Simulation summary

[PW91] YScAl2N4 [Pmm2]: electron effective mass m* = 0.37 m₀